When a (001)-oriented film of TiSi (thickness ~10 Å, Cu replacing the outermost Si atoms) is calculated with LDA, the net spin moment is 0.02 Bohr magnetons per atom.
When Cu replacing Ni (next to 2 Fe and 10 Ni) in FeNi3 (Cmmm, no. 65) (4.17% Cu doping) is calculated with PBEsol, the length of lattice vector a is 4.929 Å, the unit-cell edge length b is 6.995 Å, the unit-cell edge length c is 2.468 Å, the average distance from the dopant site to its 12 nearest neighbors is 2.483 Å and the volume change per atom is 0.378 %.